First-principles data

## trigonal Mo₄S₃Se₅ [P3m1], ordered P3m1 structure with 10% unlike-atom pairs
PET-MAD-S 1.6+D3(BJ) (machine-learned potential) results
ΔE relative to the P3m1 ordered structure (15% unlike pairs): 0.073 meV atom⁻¹